Computed values

Within HSE06 (on a learned potential's structures, which DFT didn't relax again where its forces were small, with any size correction from that potential's own relaxations, and in HSE06's lattice), Li$_{2}$CoP$_{4}$O$_{12}$ (space group Pnma, no. 62) (ion: Li, by: vacancy, directions: 1) is found to have an activation energy for lithium migration by the vacancy mechanism along the most favourable path, calculated with HSE06 of 0.36 eV.